First-principles data

Pt4S7Te (R3m) by M11-L => calculated smallest direct gap 1.276 eV
Ni2Cu2Sn (I4mm) by HISS => cell volume per atom 13 Å3/atom
AgPtCuAl (Pmmm) by SevenNet-l3i5 (machine-learned potential) (remark: without LO-TO splitting) => top zone-centre optical mode 235 cm^-1
Sn2SiSe6 (R-3) by r2SCAN+D3(BJ) => crystal density 5.530 g/cm^3, average distance from each atom to its closest neighbor 2.541 Å, a 6.437 Å, lattice constant c 18.56 Å, average of the 6 shortest interatomic distances from the Si site 2.495 Å
CsK2At3 (P-3m1) by HSE06 hybrid DFT => calculated energy band gap 3.9 eV
Ru2FePd5 (I4/mmm) by HSE06 hybrid DFT (remark: not the ground state; doubtful) => bulk modulus 172 GPa
Ta2O5 (Cmmm) by HSE06 hybrid DFT => calculated energy band gap 3.7 eV; vs measured: Ta2O5 (phase not stated): band gap 4.0 eV
MnNi3S4 (P-43m), -1.5% biaxial strain in the (110) plane by LAK => calculated energy band gap 0.0 eV